When tetragonal Mg6LaSc (P4/mmm) is calculated with PBEsol, the density of states within about 0.4 eV of the Fermi level is 0.561 states/eV per atom. We ran PBEsol on orthorhombic Mn8Al7As (Cmmm) (dopant pair: middle) and found that its density of states within about 0.4 eV of the Fermi level is 0.967 states/eV per atom, its spin polarisation near the Fermi level is -75.33 %, its net spin moment of the cell is 24.95 μB and its largest spin moment on one atom is 1.718 μB. When BaAgCuAs2 (P4/nmm) is calculated with PBEsol, the density of states within about 0.4 eV of the Fermi level is 0.375 states/eV per atom. We ran r2SCAN on Ti6Cu4In3Pb3 (Amm2) and found that its density of states within about 0.4 eV of the Fermi level is 0.639 states/eV per atom. We ran SG4 on a neutral C vacancy defect in 312 MAX phase Zr3C2Sn (calculated in a cell of 36 atoms) and found that its density of states within about 0.4 eV of the Fermi level is 0.367 states/eV per atom. We ran LDA on a Sc dopant on a Ta site (next to 3 S and 3 Se) in trigonal ordered TaMoS2.5Se1.5 (P3m1) (1 out of 6) and found that its density of states within about 0.4 eV of the Fermi level is 0.336 states/eV per atom. When neutral interstitial In in trigonal Y3Pt2AgIn3 (P31m) (calculated in a cell of 27 atoms) is calculated with r2SCAN+SOC, the density of states within about 0.4 eV of the Fermi level is 0.387 states/eV per atom. We ran r2SCAN on a Sn dopant on a Si site in trigonal Ca2Pt6Si3 (P31m) (1 out of 9) and found that its density of states within about 0.4 eV of the Fermi level is 0.367 states/eV per atom. When a Hf dopant on a Ti site in hexagonal TiWCo4 (P-6m2) (1 out of 6) is calculated with r2SCAN, the density of states within about 0.4 eV of the Fermi level is 1.115 states/eV per atom, the spin polarisation near the Fermi level is -29.10 %, the net spin moment of the cell is 40.48 μB and the largest spin moment on one atom is 1.772 μB. When a P dopant on a Se site (6-fold site) in rhombohedral Ge2Se3 (R-3m) (1 out of 21) is calculated with SCAN, the density of states within about 0.4 eV of the Fermi level is 0.386 states/eV per atom. We ran OFR2 on Hf10MoGe5 (C2/m) (close pair) and found that its density of states within about 0.4 eV of the Fermi level is 0.629 states/eV per atom. We ran HSE06 on W7Mo5 (C2/m) and found that its density of states within about 0.4 eV of the Fermi level is 0.384 states/eV per atom. We ran r2SCAN+SOC on tetragonal Rh5CuAl4 (P4/mmm) and found that its density of states within about 0.4 eV of the Fermi level is 0.356 states/eV per atom. We ran r2SCAN on hexagonal ordered Ba0.5Sr0.5Rh3Zn2 (P6/mmm) and found that its density of states within about 0.4 eV of the Fermi level is 0.992 states/eV per atom, its shear modulus (Hill average) is 50.41 GPa, its Young's modulus (Hill average) is 133.0 GPa, its elastic constant C11 is 174.2 GPa, its elastic constant C12 is 91.25 GPa and its elastic constant C13 is 88.75 GPa. We ran r2SCAN+D3(BJ) on a neutral Ta vacancy defect (site 2 of 2) in trigonal ZrTa2Pt2Se10 (P3m1) (calculated in a cell of 45 atoms) and found that its density of states within about 0.4 eV of the Fermi level is 0.296 states/eV per atom. We ran PBEsol on a Ni dopant on a Cr site in rhombohedral InCrO2 (R-3m) (1 out of 7) (remark: doubtful: the moment doesn't fit the electron count, so bands are partly filled on this k-mesh) and found that its density of states within about 0.4 eV of the Fermi level is 0.412 states/eV per atom, its spin polarisation near the Fermi level is 79.37 %, its net spin moment of the cell is 18.86 μB and its largest spin moment on one atom is 2.402 μB. We ran OFR2 on Ta2CSe2 (C2/m) and found that its density of states within about 0.4 eV of the Fermi level is 0.216 states/eV per atom. We ran LDA on Pd3PtZn2 (P4/mmm) and found that its density of states within about 0.4 eV of the Fermi level is 0.665 states/eV per atom. When a neutral As vacancy in Y6SiAs2Se3 (C2/m) (36-atom cell) is calculated with r2SCAN+SOC, the density of states within about 0.4 eV of the Fermi level is 0.313 states/eV per atom. We ran PBEsol+D3(BJ) on a neutral Au-on-La antisite in Ba3LaAu4 (P4/mmm) (32-atom cell) and found that its density of states within about 0.4 eV of the Fermi level is 0.744 states/eV per atom. We ran PBEsol on a Si dopant on a Ge site in tetragonal Fe6GaGe (P4/mmm) (1 out of 4) and found that its density of states within about 0.4 eV of the Fermi level is 0.676 states/eV per atom, its spin polarisation near the Fermi level is -44.59 %, its net spin moment of the cell is 53.25 μB and its largest spin moment on one atom is 2.283 μB. When neutral interstitial Ag in monoclinic SrAg4Ge2 (P2/m) (calculated in a cell of 28 atoms) is calculated with PBEsol, the density of states within about 0.4 eV of the Fermi level is 0.319 states/eV per atom. We ran PBEsol on a neutral Mn-on-Co antisite defect (next to 3 Ga and 5 Mn) in trigonal Mn2Co3Ga (P-3m1) (calculated in a cell of 36 atoms) (remark: doubtful) and found that its density of states within about 0.4 eV of the Fermi level is 0.679 states/eV per atom, its spin polarisation near the Fermi level is 71.25 %, its net spin moment of the cell is 46.01 μB and its largest spin moment on one atom is 2.675 μB. We ran PBEsol on a neutral Ni vacancy defect in trigonal RuNi2Al3 (P-3m1) (calculated in a cell of 36 atoms) and found that its density of states within about 0.4 eV of the Fermi level is 0.469 states/eV per atom.